DFT results

Formula; System; Method; Remark; Result
bare TaN(100), cubic phase, distorted; HfCl4 adsorbed, 1.54 nm² supercell; r2SCAN+rVV10; the ideal slab's distortion is peculiar to this cell; "closest approach of the molecule's Hf to any surface N atom 2.07 Å; closest approach of the molecule's Cl to any surface Ta atom 2.53 Å; maximum Hf-Cl bond elongation upon adsorption 9 %; Bader net charge of the adsorbate -0.74 e"
bare Ru(10-10); "tetrakis(dimethylamido)hafnium adsorbed on a full inhibitor layer of aniline (bound by aniline → C6H6N* + ½ H2; 3.3 per nm²), 0.92 nm² cell"; rev-vdW-DF2//r2SCAN+rVV10; "not checked against measurements; crowded by its periodic images; its electronic state is in doubt; r2SCAN+rVV10's magnetism here may be an artefact"; adsorption energy for molecular (undissociated) adsorption, negative if favorable -0.87 eV